According to DFT-r2SCAN, Co$_4$Ge$_3$Hf$_6$Si$_3$ (Amm2) has an electronic density of states near the Fermi level (within about 0.4 eV) of 0.679 states/eV per atom.